V3AuN in Imma by DFT (r2SCAN) → bare plasma frequency ω_pl 2.65 eV, Fermi-surface rms average of v_F 2.49 ×10⁵ m/s, ρλ 18.5 ×10⁻¹⁶ Ω m², ħω_p,min 1.67 eV, max. plasma freq. 3.04 eV, ρ_0λ along the best axis 14.0 ×10⁻¹⁶ Ω m²
Ca3AgAl3 in C2/m by DFT (r2SCAN) → bare plasma frequency ω_pl 3.15 eV, Fermi-surface rms average of v_F 3.90 ×10⁵ m/s, ρλ 20.8 ×10⁻¹⁶ Ω m², ħω_p,min 2.47 eV, max. plasma freq. 3.73 eV, ρ_0λ along the best axis 15.8 ×10⁻¹⁶ Ω m²
BaCu2Al9 in I41/amd by DFT (r2SCAN) → bare plasma frequency ω_pl 4.43 eV, Fermi-surface rms average of v_F 6.24 ×10⁵ m/s, ρλ 16.9 ×10⁻¹⁶ Ω m², ħω_p,min 3.92 eV, max. plasma freq. 5.31 eV, ρ_0λ along the best axis 12.5 ×10⁻¹⁶ Ω m²
Cr4GeC2S in P-6m2 by DFT (r2SCAN) → bare plasma frequency ω_pl 2.50 eV, Fermi-surface rms average of v_F 2.92 ×10⁵ m/s, ρλ 27.3 ×10⁻¹⁶ Ω m², ħω_p,min 0.97 eV, max. plasma freq. 2.98 eV, ρ_0λ along the best axis 20.1 ×10⁻¹⁶ Ω m²